Calculated properties

With HSE06, we obtain for the (110) facet of Ta3MoSi2 (No. 42) (6.5 Å film) a calculated band gap of 0.00 eV.

With PBEsol, we obtain for the (100) facet of BeZn2Te3 (No. 44) (8.4 Å film) an ionization energy of 5.23 eV.

Calculations on the (11-20) surface of InAl3P2As2 (R3m) (6.0 Å film) with PBEsol yield a surface energy of 0.85 J/m².

Calculations on ZrHfS3Se (Cm) with TM (remark: doubtful: it includes the strain energy of another functional's geometry) yield a formation energy of -1.60 eV per atom.

With AK13, we obtain for Cd4HgS2Se3 (Cm) a hole mass (harmonic mean over directions) of 0.414 m_e.

With PBEsol, we obtain for Ti substituting for Pd in delta-Pd2Al3 (P-3m1) (1 in 18) a substitution energy of 2.94 eV.

Calculations on Rb2KAs (P63/mmc) with HSE12s yield a calculated band gap of 0.45 eV.

With HSE06, we obtain for a neutral Sr vacancy in Li2SrSe2 (P-3m1) (30-atom cell) a calculated widest gap near the Fermi level of 3.516 eV and a calculated gap between filled and empty levels of 0.000 eV.

Calculations on ordered Sn0.5Si0.5AsS (No. 1) with rev-vdW-DF2 (remark: doubtful: the cell and its end members may not have kept one structure) yield an energy of mixing from SiAsS and SnAsS in the P-1 structure of 3.552 meV/atom.

Calculations on substitutional Sc on the Lu site in LuCo3B2 (No. 191) (1 in 6) with PBEsol yield a substitution energy of -0.12 eV.

Calculations on substitutional Mn on the Zn site (site 1 of 2) in monoclinic ZnAs2 (1 in 8) with PBEsol yield a substitution energy of 1.09 eV.

Calculations on Y21Se12Cl2 (No. 147) (far pair) with HISS yield a density of states within about 0.4 eV of the Fermi level of 0.553 states/eV per atom.

Calculations on the (10-11) surface of Y3Se2 (R-3c) (11.3 Å film) with r²SCAN+D3(BJ)-ATM yield a work function of 2.99 eV.

With r2SCAN, we obtain for the (110) facet of Ti2V2GaS8 (No. 44) (4.8 Å film) a magnetic moment of 0.38 μB per atom.

With r2SCAN, we obtain for substitutional Hf on the Nb site (site 1 of 2) in ZrNb2WN4 (No. 156) (1 in 8) a density of states within about 0.4 eV of the Fermi level of 0.302 states/eV per atom.

Calculations on Ag2SnTe3 (Cc) with r2SCAN yield a formation energy of -0.16 eV per atom.